First-principles data

When potassium substituting for aluminum in YAG (Y$_{3}$Al$_{5}$O$_{12}$) (at the 16a Wyckoff position with 6 O nearest neighbours, average distance 1.92 Å) is calculated with r²SCAN (remark: this charge state isn't settled), the Bader charge on K for defect charge state q = +2 is 0.78 e and the Bader charge on K for defect charge state q = -2 is 0.76 e.